Calculated properties

compound & symmetry & case & method & result \\
\hline
monoclinic gallia & - & Fe-on-Ga substitution, site 4i at 0.34 0 0.19, in the growth that favours it most & r2SCAN with HSE06 band edges & E$_{form}$ at the VBM (q = +2) -2.02 eV; E$_{form}$ at the VBM (q = +1) -1.14 eV; E$_{form}$ at the VBM (q = 0) 0.28 eV \\
tetragonal HfRhIrAl & I$\bar{4}$m2 & Ir-193 Mossbauer data & r²SCAN & nuclear quadrupole splitting of Ir 1.09 mm/s; V$_{zz}$ at the Ir nucleus 7.04 ×10²¹ V/m²; asymmetry parameter η of the Ir EFG tensor 0.00 \\